r2SCAN predicts that Ge7SSe5Te in Cm (remark: doubtful: it relaxed to a cell whose proportions differ from the given one's by over 8%) has a theoretical widest gap in the density of states around EF of 0.599 eV and a theoretical ε(lowest unoccupied) − ε(highest occupied) of 0.599 eV. MACE-MPA-0 (machine-learned potential) predicts that a Ti4SiBi2(101) slab in I4/mcm (6.6 Å film) has a surface formation energy of 1.33 J/m^2. HSE06 predicts that neutral interstitial Li (Li_{i}) in ZnRb2Ge in Cmcm (32-atom cell, from the pure elements) (remark: doubtful: it includes the strain energy of another functional's geometry) has a defect formation energy of 1.24 eV. r2SCAN predicts that Ga2CuNi3Zr2 in P3m1 has a formation energy of -0.56 eV per atom. GAM gives Lu replacing Hf (LuHf) (12-fold site) in a sheet of HfSTe (1 in 12) (remark: doubtful) a WF of 5.10 eV. TASK predicts that Pb replacing Tl (PbTl) (site 2 of 2) in InTl2YBr6 in R3 (1 in 6) has a total spin magnetic moment of the cell of 1 μB and a max. atomic spin moment ms of 0.263 μB. HSE06 predicts that a Ga2Ni3Mn(11-20) slab in P-3m1 (8.1 Å film) has an average DOS within approximately ±0.2 eV of the Fermi level of 0.252 states/eV per atom, a spin polarisation in the vicinity of the Fermi level of -2.82 % and a max. atomic spin moment ms of 4.335 μB. LDA predicts that a (11-20) film of vanadium monoxide (about 9 Å thick, with Se for the outermost O) has a magnetic moment of 0.00 μB/atom. r2SCAN gives a Co2HfSc(110) slab in P4/mmm (8.8 Å film) a WF of 4.12 eV. HSE06 predicts that BaNiGa3 in I4mm has an average DOS within approximately ±0.2 eV of the Fermi level of 0.443 states/eV per atom. HISS gives a MnSr2O3Cl(100) slab in P4/nmm (9.6 Å film) a max. atomic spin moment ms of 3.524 μB. r²SCAN+SOC predicts that vanadium replacing W (site 1 of 5) in MoW5Ta in Fmm2 (10% V) has an average DOS within approximately ±0.4 eV of the Fermi level of 0.450 states/eV per atom. optB88-vdW predicts that a VTiN(11-20) slab in P3m1 (4.3 Å film) (remark: doubtful: it includes the strain energy of another functional's geometry) has a surface formation energy of 3.05 J/m^2. PBEsol gives neutral Nb on the Pd site (NbPd) in PdPtRhNb in I-4m2 (32-atom cell, from the pure elements) a defect formation energy of -0.14 eV. HSE06 gives Li replacing Hg (LiHg) in Zn2HgCdTe4 in Amm2 (1 in 4) a theoretical widest gap in the density of states around EF of 1.480 eV and a theoretical ε(lowest unoccupied) − ε(highest occupied) of 0.000 eV. LDA predicts that a sheet of SnGeSe4 in P2/m (1 layer) has a theoretical Eg (direct) of 0.407 eV. PBEsol+SOC predicts that RhPt2CeB in P4/mmm has a theoretical electronic band gap of 0.00 eV. HSE06 predicts that a dititanium carbide(100) slab in Pnma (19.8 Å film) has an average DOS within approximately ±0.2 eV of the Fermi level of 0.520 states/eV per atom. r2SCAN gives Al8Pt5Ru3 in Pm-3m (remark: doubtful) an optical reflectance for 589 nm light of 46.50 % and an extinction coefficient at 589 nm of 2.543. PBEsol gives AuHf4SiC2 in Amm2 an average DOS within approximately ±0.4 eV of the Fermi level of 0.447 states/eV per atom. BEEF-vdW predicts that a sheet of CaMnCl4 in P2/m (2 layers) has a theoretical electronic band gap of 2.29 eV. PBEsol predicts that Pb replacing In (PbIn) in InTiHf2C in P2/m (1 in 6) (remark: doubtful: it relaxed to a cell whose proportions differ from the given one's by over 8%) has a ΔE_sub of 0.61 eV. PBEsol predicts that Ge replacing Sn (GeSn) in SnIr2Ba2Si in P4mm (1 in 4) has a ΔE_sub of -0.55 eV. optPBE-vdW gives a neutral Sr monovacancy (VSr) in Au4SrSb in F-43m (24-atom cell, from the pure elements) a defect formation energy of 3.50 eV.